First-principles data

formula	space group	case	method	remark	E_vac − E_CBM [eV]
germanium monoxide	-	Al on the Ge site (Al_Ge) in a sheet, 25% Al	DFT (PBEsol)	doubtful	3.3
MgSnSi2O6	#146	two-dimensional crystal, 1 layer	DFT-LDA	doubtful	0.7
TiSnS3Se	#6	two-dimensional crystal, 2 layers	r²SCAN+D3(BJ)	doubtful	5.7
Na2ZrTeO6 (11-20) surface	#148	5.5 Å film	sX-LDA	-	3.4
SrOs2O6	P-31m	(10-11) surface, 6.8 Å film	vdW-DF3-opt2	-	4.1
KBaSb (11-20) surface	#194	11.9 Å film	MS2	-	2.2
Tl2HSBr	-	(100) film, about 12 Å thick (on the ordered crystal's own axes), with Cs for the outermost Tl	HSE06 hybrid DFT	-	1.8
TeAsCl	-	two-dimensional crystal	HSE06 hybrid DFT	doubtful	3.3
Ag2S3 (100) surface	#43	15.0 Å film	WC	-	4.4
Ga2AlPAs2 (010) surface	#44	17.8 Å film	r2SCAN meta-GGA	-	4.2
ordered Cd0.2Hg0.8S (010) surface	#8	8.3 Å film	r2SCAN meta-GGA	-	4.7
ordered Ge0.5Si0.5O2 (001) surface	#113	16.7 Å film	DFT-LDA	-	5.6